First-principles data

[r²SCAN with HSE06 band edges] chalcopyrite As2BeGe, substitutional lithium on the beryllium site (LiBe), at the chemical potential limit most favorable to the defect: formation energy with Fermi level at valence band top (charge 0) = 1.23 eV, formation energy with Fermi level at valence band top (charge -1) = 1.26 eV
[DFT-HSE06] NiIrF6 in P-31c, (10-10) surface, ending in NiF4 over Ir2F4, from the bulk band edges: electron affinity = 5.88 eV
[DFT-r2SCAN] MgSi0.875Ge0.125N2 in Pna21, random alloy: mean nearest neighbour distances (Si–N) = 1.75 Å, mean nearest neighbour distances (Ge–N) = 1.85 Å
[r²SCAN+rVV10 with HSE06 band edges] triclinic CuP10 in P-1, substitutional sulfur on the phosphorus site (SP), Wyckoff position 2i (0.25, 0.91, 0.55), at the chemical potential limit that most favours the defect: formation energy with Fermi level at valence band top (charge +1) = 0.01 eV, formation energy with Fermi level at valence band top (charge 0) = 1.21 eV, formation energy with Fermi level at valence band top (charge -1) = 2.60 eV